| compound | space group | system | theory | directionally averaged tensile surface stress [N/m] |
|---|---|---|---|---|
| Sr3V2H2O5 | Immm | (001) surface, ending in O over Sr | r²SCAN | 1.7 |
| patrónite (VS4) | - | (11-1)-oriented surface, top layer 2 S, then S | r²SCAN+rVV10 | 0.0 |
| Ga3Zn4MgLa2 | P-4m2 | (112)-oriented surface, top layer ZnGa, then La2MgZn2Ga | r²SCAN | 1.0 |
| A15 Mo3Ge | Pm-3n | (100)-oriented surface, top layer half a plane of Mo, then Mo2Ge | r²SCAN | 2.3 |
| Ti5La5O17 | Pnnm | (100)-oriented surface, top layer O (out of 5 O), then 4 O (out of 5 O) and O | r²SCAN | 1.9 |
| Zn2Ti3O8 | C2/m | (111) surface, ending in O over O and Ti | r²SCAN | 0.0 |
| Rb2AgAsS4 | P-1 | (001) surface, ending in S over Rb | r²SCAN+rVV10 | 0.2 |
| Cr3C2 | Cmcm | (100)-oriented surface, top layer Cr3C2, then Cr3C2 | r²SCAN | 1.5 |
| Co2LaGe2 | I4/mmm | (101)-oriented surface, top layer Ge, then Co | r²SCAN | 0.8 |
| Mn3C2 | R-3c | (0001) surface, ending in C over 3 Mn | r²SCAN | -0.7 |
| CuAu-ordered InGaP2 | P-4m2 | (112) surface, ending in P over InGa | r²SCAN | 0.5 |
| InCa | Pm-3m | (100)-oriented surface, top layer half a plane of Ca, then In | r²SCAN | 0.6 |